DFT results

## SrAu2GeS2Se2 (space group C2)
EV93 results
remark: doubtful: the cells may differ in a second way, such as a distortion that only some of them made, so their differences needn't come from the stated change
calculated E_g: 1.53 eV

## Ge4RuCo4Ni (space group No. 123)
DFT (PBEsol) results
calculated E_g: 0.00 eV

## TiGeSe4O12 (space group No. 2)
sX-LDA results
calculated E_g: 4.38 eV

## U3Si (space group Pm-3m)
hybrid DFT (HSE06) results
calculated E_g: 0.00 eV
experiment: U3Si (phase not stated): band gap = 0 eV (metallic, no gap)

## BaGe2Te3 (space group No. 164)
hybrid DFT (HSE06) results
calculated E_g: 1.34 eV

## GaAlCuY (space group No. 36)
hybrid DFT (HSE06) results
calculated E_g: 0.00 eV

## LiCuAlGaSe4 (space group Ama2)
hybrid DFT (HSE06) results
calculated E_g: 1.63 eV

## ZnLiBN2 (space group No. 119)
AM05+U results
calculated E_g: 2.50 eV